According to PBEsol on r2SCAN+rVV10 geometries, a free-standing ZrO2 slab (parent phase: monoclinic P21/c, orientation: (111), cation layers: 5) (each surface carrying 2 added H2O per 49 Å²) (remark: not checked against measurements; sensitive to the arrangement of H) has a size of the vacuum-level shift from one face to the other of 0.00 eV.
According to PBEsol on r2SCAN+rVV10 geometries, a freestanding (100)-oriented tetragonal HfO2 (P42/nmc) thin film with a thickness of 8 cation layers (orientation given for a 3.6 × 3.6 × 5.2 Å bulk cell, each surface carrying 1 adsorbed NH3 per 37 Å²) (remark: not checked against measurements; it may have no barrier to the lower form; sensitive to the arrangement of H; only metastable) has a size of the vacuum-level shift from one face to the other of 0.00 eV.
According to PBEsol on r2SCAN+rVV10 geometries, an isolated TiO2(001) slab of 6 cation layers cleaved from bulk anatase (I41/amd) (2×2 surface unit cell, area 57 Å², H2O adsorbed on both sides, 3 on each) (remark: not checked against measurements; sensitive to the arrangement of H) has a size of the vacuum-level shift from one face to the other of 0.00 eV.
At the r2SCAN on r2SCAN+rVV10 geometries level, a free-standing (001) film of 6 cation layers cut from tetragonal (P42/nmc) Hf0.5Zr0.5O2 (indexed on a 3.6 × 3.6 × 5.2 Å cell, Hf and Zr in alternate planes, with 1 HF taken up on each face per 26 Å² cell) (remark: not checked against measurements; the film left that phase as it relaxed, and what it became depends on the search; sensitive to the arrangement of H) shows a size of the vacuum-level shift from one face to the other of 0.00 eV.